* Sc-Ti-Mo compound ScTiMo4 (F-43m), constrained to the ScHfMo4 lattice: DFT-PBEsol mean density of states in a window of roughly ±0.2 eV centred on EF 0.802 states/eV per atom, free-carrier plasma energy averaged over all directions 4.867 eV, orientation-averaged ρλ product 10.06 10⁻¹⁶ Ω m²
* aluminum boride AlB2 (P6/mmm): SG4 mean density of states in a window of roughly ±0.2 eV centred on EF 0.123 states/eV per atom